DFT results

We ran r2SCAN on an O atom (bonded to 1 In, 1 Ga and 1 Zn; 3.31 Å from the defect) at interstitial H (charge -1; as H on metal; nearest metals Zn at 1.6 Å, Zn at 1.8 Å, Ga at 3.0 Å, Zn at 3.4 Å and Zn at 3.4 Å) in amorphous InGaZnO4 (cooled at 3 K/ps) (remark: such values missed their lab check; a learned potential made the glass; usually not the lowest form at this charge; includes a lasting rearrangement of the glass) and found that its nuclear quadrupole coupling constant C_Q of ¹⁷O is 4.32 MHz and its electric-field-gradient (EFG) asymmetry η is 0.36.
When an O atom (bonded to 1 In, 1 Ga and 1 Zn; 2.94 Å from the defect) at interstitial H (charge -1; as H on metal; nearest metals Zn at 1.6 Å, In at 2.0 Å, Zn at 3.0 Å, Ga at 3.1 Å and Zn at 3.2 Å) in amorphous In-Ga-Zn-O (In:Ga:Zn = 5:1:6) is calculated with LAK on r2SCAN geometries (remark: such values missed their lab check; a learned potential made the glass; usually not the lowest form at this charge), the nuclear quadrupole coupling constant C_Q of ¹⁷O is 4.46 MHz.
When an O atom (bonded to 4 In; 3.42 Å from the defect) at an O vacancy holding one H (charge -1; as H on metal; the missing O was bonded to 3 In; nearest metals In at 1.8 Å, In at 1.9 Å, In at 2.2 Å, In at 3.5 Å and In at 3.5 Å) in non-crystalline In2O3 is calculated with HSE06 on r2SCAN geometries (remark: such values missed their lab check; a learned potential made the glass; it may ionize in a larger cell; metals trap two of the electrons, and in HSE06 such forms are almost never as stable as charge +1), the nuclear quadrupole coupling constant C_Q of ¹⁷O is 1.54 MHz.
We ran HSE06 on r2SCAN geometries on an O atom (of a hydroxyl; neighbours Ga at 1.88 Å (which has 4 O), In at 2.13 Å (5 O); H at 0.972 Å; 0.97 Å from the defect) at interstitial H (charge -1; as a hydroxyl; nearest metals Ga at 2.3 Å, In at 2.7 Å, Ga at 2.9 Å, In at 2.9 Å and Ga at 2.9 Å) in amorphous In-Ga-Zn oxide (In:Ga:Zn = 2:2:1) (remark: such values missed their lab check; a learned potential made the glass; metals trap two of the electrons, and in HSE06 such forms are almost never as stable as charge +1; the sign means little, as η is near 1) and found that its nuclear quadrupole coupling constant C_Q of ¹⁷O is 6.86 MHz and its electric-field-gradient (EFG) asymmetry η is 0.77.
When an O atom (bonded to 1 In and 2 Ga; to 2 In and 2 Ga without the defect; 2.67 Å from the defect) at interstitial H (charge -1; as a hydroxyl; nearest metals Ga at 2.3 Å, Ga at 2.4 Å, In at 2.6 Å, Ga at 2.8 Å and Ga at 3.0 Å) in a-InGaO (In:Ga = 1:5) is calculated with LAK on r2SCAN geometries (remark: such values missed their lab check; a learned potential made the glass; metals trap two of the electrons, and in HSE06 such forms are almost never as stable as charge +1), the nuclear quadrupole coupling constant C_Q of ¹⁷O is 4.30 MHz.
When an O atom (of a hydroxyl; neighbours In at 2.07 Å (which has 6 O), In at 2.21 Å (4 O), In at 2.54 Å (7 O); H at 0.973 Å; 0.97 Å from the defect) at interstitial H (charge -1; as a hydroxyl; nearest metals In at 2.4 Å, In at 2.5 Å, In at 2.8 Å, In at 2.9 Å and In at 2.9 Å) in amorphous In-Ga-Zn oxide (In:Ga:Zn = 4:1:1) is calculated with HSE06 on r2SCAN geometries (remark: such values missed their lab check; a learned potential made the glass; it may ionize in a larger cell; metals trap two of the electrons, and in HSE06 such forms are almost never as stable as charge +1; includes a lasting rearrangement of the glass; the sign means little, as η is near 1), the nuclear quadrupole coupling constant C_Q of ¹⁷O is -5.95 MHz and the electric-field-gradient (EFG) asymmetry η is 0.96.
We ran LAK on r2SCAN geometries on an O atom (bonded to 1 In, 1 Ga and 2 Zn; 3.71 Å from the defect) at an O vacancy holding two H (charge +2; as one H on metal and a hydroxyl; the missing O was bonded to 2 In and 2 Zn; nearest metals In at 2.2 Å, In at 2.6 Å, Zn at 2.7 Å, Zn at 3.0 Å and In at 3.8 Å) in amorphous In-Ga-Zn-O (In:Ga:Zn = 2:1:2) (remark: such values missed their lab check; a learned potential made the glass; the structure isn't a minimum in HSE06) and found that its nuclear quadrupole coupling constant C_Q of ¹⁷O is -3.45 MHz.
We ran HSE06 on r2SCAN geometries on an O atom (bonded to 2 In and 1 Zn; 3.33 Å from the defect) at an O vacancy (charge 0; the missing O was bonded to 4 In; nearest metals In at 1.9 Å, In at 2.2 Å, In at 2.6 Å, In at 2.7 Å and Zn at 3.2 Å) in amorphous In-Ga-Zn-O (In:Ga:Zn = 2:1:1) (remark: such values missed their lab check; a learned potential made the glass) and found that its nuclear quadrupole coupling constant C_Q of ¹⁷O is 3.02 MHz.
When an O atom (bonded to 1 In and 2 Ga; 2.87 Å from the defect) at an O vacancy holding two H (charge +2; as one H on metal and a hydroxyl; the missing O was bonded to 2 Ga and 1 Zn; nearest metals Ga at 1.7 Å, Zn at 1.9 Å, Ga at 2.5 Å, Ga at 3.1 Å and In at 3.5 Å) in amorphous In-Ga-Zn-O (In:Ga:Zn = 1:3:2) is calculated with r2SCAN (remark: such values missed their lab check; a learned potential made the glass), the nuclear quadrupole coupling constant C_Q of ¹⁷O is 5.83 MHz and the electric-field-gradient (EFG) asymmetry η is 0.35.
When an O atom (bonded to 3 Ga; 2.81 Å from the defect) at interstitial H (charge -1; as H on metal; nearest metals Ga at 1.6 Å, Ga at 1.9 Å, Ga at 2.8 Å, Ga at 2.9 Å and Ga at 2.9 Å) in amorphous Ga2O3 is calculated with r2SCAN (remark: such values missed their lab check; a learned potential made the glass; usually not the lowest form at this charge), the nuclear quadrupole coupling constant C_Q of ¹⁷O is 3.31 MHz and the electric-field-gradient (EFG) asymmetry η is 0.88.
We ran LAK on r2SCAN geometries on an O atom (bonded to 1 In and 2 Ga at 1.84 to 2.18 Å) (the higher in coupling of 2 such) in amorphous In-Ga-Zn oxide (In:Ga:Zn = 2:3:1) (defect-free, quenched sample 2) (remark: such values missed their lab check; a learned potential made the glass) and found that its nuclear quadrupole coupling constant C_Q of ¹⁷O is 4.88 MHz.
We ran HSE06 on r2SCAN geometries on an O atom (bonded to 2 In, 1 Ga and 1 Zn at 1.90 to 2.27 Å) in amorphous In-Ga-Zn-O (In:Ga:Zn = 10:1:1) (quenched sample no. 3, free of defects) (remark: such values missed their lab check; a learned potential made the glass) and found that its nuclear quadrupole coupling constant C_Q of ¹⁷O is -3.15 MHz.